DFT results

Within PET-MAD-S 1.6+D3(BJ) (machine-learned potential), O3-NaCoO2 (R-3m) is found to have a mean atomic volume of 9.2 Å3/atom.

Mg3In2O6 (R3m) was studied in evGW0@r2SCAN, where its calculated smallest direct gap equals 3.405 eV.

KCu4S3 (P4/mmm) was studied in LDA, where its mean atomic volume equals 16.0 Å3/atom.

NbV2Al (I4/mmm) was studied in TM, where its calculated E_g equals 0.00 eV.

Within optB88-vdW, W6PbGe2P3 (Cmm2) is found to have a near-Fermi-level density of states (DOS, window half-width ≈ 0.4 eV) of 0.472 states/eV per atom.

Within GGA-PBEsol, Ta6O (C2/m) (pressurized to 5 GPa) is found to have a calculated E_g of 0.00 eV.

Hg3ZnS3Se (Pm) was studied in mBJ, where its directionally averaged hole effective mass (harmonic mean) equals 0.345 m₀.

Within HSE06, NbRuMo4 (Cmmm) is found to have a near-Fermi-level density of states (DOS, window half-width ≈ 0.2 eV) of 0.625 states/eV per atom.

Within HSE06+D3, GeH3Cl (Cmc2_1) (pressurized to 4 GPa) is found to have a calculated smallest direct gap of 6.044 eV.

Within HSE06, VInF3 (Pm-3m) ((111) biaxial strain, ε = -3%) is found to have a maximum phonon frequency at Γ (simulation cell) of 502.6 cm^-1, a maximum atom-resolved spin moment of 2.434 μB, a strain energy per atom of 7.614 meV/atom and a direction-averaged in-plane stress σ_ip (positive for tension) of -2.768 GPa.

Cd3PClI2 (Pm) was studied in r²SCAN, where its static relative permittivity equals 8.5.

InSbO3 (R3m) was studied in HSE06, where its calculated E_g equals 4.20 eV.